DFT results

| Formula | Symmetry | Method | Remark | Energy of mixing from Ge2SiN4 and Ge2SnN4 in the I-42d structure [meV/atom] |
|---|---|---|---|---|
| tetragonal Ge4SnSiN8 | I-4 | RPBE | doubtful: it includes the strain energy of another functional's geometry | 48.61 |